DFT results

crystal & symmetry & case & functional & strain energy [meV per atom] & half-trace of the in-plane stress tensor (compression negative) [GPa] \\
\hline
Ti3Al & P63/mmc & +2.4% biaxial strain in the (10-10) plane & DFT-HSE06 & 12.30 & 5.309 \\
Cd5HgS3Te3 & Cm & -1.6% biaxial strain in the (001) plane & Stillinger-Weber (force field) & 4.022 & -1.415 \\